{"compound": "Y4Rh", "space_group": "I-42d, No. 122", "system": "cobalt-on-rhodium substitution (Co_Rh), site fraction 1/6", "method": "PBEsol", "mean density of states in a window of roughly ±0.4 eV centred on E_F [states/eV per atom]": 1.184, "degree of spin polarisation around E_F [%]": 0.86, "maximum local spin moment [μB]": 0.039}
{"compound": "Ge7Si5C2", "space_group": "R3m, No. 160", "system": "neutral carbon self-interstitial (C_i), 42 atoms/cell", "method": "vdW-DF3-opt2", "mean density of states in a window of roughly ±0.4 eV centred on E_F [states/eV per atom]": 0.174}
{"compound": "LaPdGa", "space_group": "P-62m, No. 189", "method": "PBEsol", "softest optical mode frequency at q = 0 (negative if unstable) [cm-1]": 66.61}
{"compound": "PbCdBr2I2", "space_group": "C2/m, No. 12", "system": "sheet, 2 layers thick", "method": "N12", "remark": "doubtful", "hole effective mass (harmonic mean over directions) [m₀]": 0.769}
{"compound": "SrMgZn", "space_group": "P-6m2", "method": "r²SCAN", "mean density of states in a window of roughly ±0.2 eV centred on E_F [states/eV per atom]": 0.808, "Fermi velocity averaged over the Fermi surface [10⁵ m/s]": 5.765, "G_VRH [GPa]": 12.64, "VRH-averaged elastic modulus E [GPa]": 33.01, "elastic constant C11 [GPa]": 49.59, "elastic constant C12 [GPa]": 27.86}
{"compound": "Pd5Ni7", "system": "(100) film, ~12 Å thick ({10-12} of the parent hexagonal lattice), outermost Pd replaced by Pt", "method": "PBEsol", "mean NN distance [Å]": 2.492, "height difference Δz between the highest and lowest atoms [Å]": 10.27, "separation between a replacement atom and the closest atom in the rest of the thin film [Å]": 2.506}
{"compound": "Zr5Se4", "space_group": "I4/m, No. 87", "system": "(110)-oriented surface, film 7.3 angstroms in thickness", "method": "BEEF-vdW", "remark": "doubtful", "mean density of states in a window of roughly ±0.2 eV centred on E_F [states/eV per atom]": 0.483}
{"compound": "post-perovskite MgGeO3", "space_group": "Cmcm", "system": "V substituting for Ge, 1 in 6", "method": "r²SCAN", "cell spin magnetic moment [μB]": 1, "maximum local spin moment [μB]": 0.859}
{"compound": "Ba2NiCu", "space_group": "R3m", "method": "MACE-MPA-0 (machine-learned potential)", "G_VRH [GPa]": 5.76, "VRH-averaged elastic modulus E [GPa]": 14.76, "elastic constant C11 [GPa]": 34.01, "elastic constant C12 [GPa]": 13.54, "elastic constant C13 [GPa]": 1.76, "elastic constant C33 [GPa]": 13.75}
{"compound": "Nb2Se", "system": "(100) film, ~14 Å thick, outermost Nb replaced by Sb", "method": "PBEsol", "work function [eV]": 4.19}
{"compound": "GaAlAsSb", "space_group": "Pmc21, No. 26", "method": "BEEF-vdW", "remark": "doubtful: it includes the strain energy of another functional's geometry", "E_f [eV/atom]": -0.24}
{"compound": "Cd4HgZnSe6", "space_group": "P3m1, No. 156", "system": "copper-on-cadmium substitution (Cu_Cd) (site 3 of 4), site fraction 1/16", "method": "r²SCAN", "remark": "doubtful: the moment doesn't fit the electron count, so bands are partly filled on this k-mesh", "cell spin magnetic moment [μB]": 0.556, "maximum local spin moment [μB]": 0.187}